Computed values

PBEsol at r2SCAN's lattice run on zinc-blende gallium arsenide (space group F-43m), N interstitial, defect charge 0, point group C2v finished: bond length N-As (at the defect, 64-site cell, one k-point) = 1.808 Å